Compound; Symmetry; Method; Shear modulus [GPa]; Young's modulus [GPa]
scandium nickel germanide (Sc₂NiGe₆); No. 65; DFT-r2SCAN; 59; 146
PbThCl6; P-31c; r2SCAN+rVV10; 8; 21
Cs₂GeCl₄; No. 62; r2SCAN+rVV10; 6; 17
TiTa35InSi17C18; P3m1; DFT-r2SCAN; 117; 300